DFT results

Calculations on YPdZnGa2 in I-4m2 with MACE-MPA-0 (machine-learned potential) yield an average volume per atom of 18.6 A^3/atom.